According to vdW-DF, Sc4ZrRh5 [P4/mmm] has a density of states within about 0.2 eV of the Fermi energy of 0.546 states/eV per atom.

At the r2SCAN+SOC level, the (110) facet of Mg3Zn2Sn [P4/mmm] (9.4 Å thick) shows a density of states within about 0.2 eV of the Fermi energy of 0.333 states/eV per atom.

At the LDA level, a (100) film of Sc2Zn2Sn (film thickness ~10 Å, plane indexed on the ordered lattice) shows a density of states within about 0.2 eV of the Fermi energy of 0.751 states/eV per atom.

According to PBEsol, the (110) facet of W3Cr [Fm-3m] (6.5 Å thick) (remark: doubtful) has a density of states within about 0.2 eV of the Fermi energy of 0.974 states/eV per atom.

At the r2SCAN+rVV10+SOC level, the (11-20) facet of BaRh2Sb [R-3m] (4.5 Å thick) shows a density of states within about 0.2 eV of the Fermi energy of 0.858 states/eV per atom.

At the BLYP level, B2 TiRu shows a density of states within about 0.2 eV of the Fermi energy of 0.295 states/eV per atom and a Fermi velocity averaged over the Fermi surface of 6.555 10⁵ m/s.

According to r2SCAN+SOC, the (100) facet of CaZn2GaSi [I-4m2] (4.0 Å thick) (remark: doubtful) has a density of states within about 0.2 eV of the Fermi energy of 0.392 states/eV per atom.

According to r2SCAN+D3(BJ), Ti2CF2 [P-3m1] has a density of states within about 0.2 eV of the Fermi energy of 0.354 states/eV per atom.

According to r²SCAN, the (10-10) facet of TaMo7 [R-3m] (3.9 Å thick) has a density of states within about 0.2 eV of the Fermi energy of 0.914 states/eV per atom.

At the PBEsol level, the (10-11) facet of Ta5Nb2Ni6 [R-3m] (12.5 Å thick) shows a density of states within about 0.2 eV of the Fermi energy of 1.088 states/eV per atom.

According to PBEsol, the (100) facet of Sc2V3O8 [C2/m] (9.9 Å thick) has a density of states within about 0.2 eV of the Fermi energy of 0.458 states/eV per atom, a spin polarization P close to the Fermi level of 80.65 % and a maximum local spin moment of 1.220 μB.

According to r²SCAN, the (001) facet of Sc2Mo2C3 [C2/m] (15.5 Å thick) has a density of states within about 0.2 eV of the Fermi energy of 0.512 states/eV per atom.

According to HSE06, the (10-10) facet of Sc3Zn4Si2 [P-62m] (11.1 Å thick) has a density of states within about 0.2 eV of the Fermi energy of 0.268 states/eV per atom.

At the r²SCAN level, a (100) film of LaAu3Al3 (film thickness ~9 Å, plane indexed on the ordered lattice) shows a density of states within about 0.2 eV of the Fermi energy of 0.439 states/eV per atom.

According to LDA, the (010) facet of TiNiCu2 [P2_1/m] (7.5 Å thick) has a density of states within about 0.2 eV of the Fermi energy of 0.777 states/eV per atom.

According to LDA, the (110) facet of ScRhPtZn [F-43m] (6.6 Å thick) has a density of states within about 0.2 eV of the Fermi energy of 0.371 states/eV per atom.

At the PBEsol level, the (110) facet of Sc2RuNi [P4/mmm] (6.7 Å thick) shows a density of states within about 0.2 eV of the Fermi energy of 0.885 states/eV per atom.

According to LDA, Ti2PSe2 [R-3m] has a density of states within about 0.2 eV of the Fermi energy of 0.425 states/eV per atom.

According to r2SCAN+rVV10, the (110) facet of HfTi3Pd2 [P4mm] (4.4 Å thick) has a density of states within about 0.2 eV of the Fermi energy of 1.234 states/eV per atom.

At the r²SCAN level, the (10-10) facet of Sr6RhGa2 [P-62m] (7.6 Å thick) shows a density of states within about 0.2 eV of the Fermi energy of 0.865 states/eV per atom.

At the TM level, the (001) facet of Sn3Se4 [C2/m] (12.4 Å thick) shows a density of states within about 0.2 eV of the Fermi energy of 0.158 states/eV per atom.

According to r2SCAN+D3(BJ)-ATM, the (100) facet of BaPt4In6 [I-42m] (10.6 Å thick) has a density of states within about 0.2 eV of the Fermi energy of 0.514 states/eV per atom.

At the r²SCAN level, the (10-10) facet of RuRh2Ga3 [P-3m1] (11.0 Å thick) shows a density of states within about 0.2 eV of the Fermi energy of 0.431 states/eV per atom.

At the OFR2 level, SrPd2InSi [P4/nmm] shows a density of states within about 0.2 eV of the Fermi energy of 0.568 states/eV per atom.

At the rev-vdW-DF2 level, the (110) facet of MoRh4 [I4/m] (8.5 Å thick) shows a density of states within about 0.2 eV of the Fermi energy of 1.266 states/eV per atom.

At the LDA level, a (110) film of YSi2 (with a thickness of about 8 Å) shows a density of states within about 0.2 eV of the Fermi energy of 0.445 states/eV per atom.

According to LDA, the (11-20) facet of SrMgPd2 [R-3m] (4.5 Å thick) has a density of states within about 0.2 eV of the Fermi energy of 0.560 states/eV per atom.

According to MVS, a (010) film of OsTe2 (around 13 angstroms thick, outermost tellurium swapped out for sulfur) has a density of states within about 0.2 eV of the Fermi energy of 0.224 states/eV per atom.

According to WC, the (110) surface of Ti3TaIn2 [P4/mmm] (9.3 Å film) has a density of states within about 0.2 eV of the Fermi energy of 1.426 states/eV per atom.

At the LDA level, the (010) surface of Y2PtSi [Amm2] (9.9 Å film) shows a density of states within about 0.2 eV of the Fermi energy of 0.872 states/eV per atom.

According to HSE06, the (001) facet of CuPtSb [Cmce] (9.7 Å thick) has a density of states within about 0.2 eV of the Fermi energy of 0.366 states/eV per atom.

According to LDA (VWN), a sheet of Ge3Te4 [R-3m] (number of layers: 1) (remark: doubtful) has a density of states within about 0.2 eV of the Fermi energy of 0.616 states/eV per atom.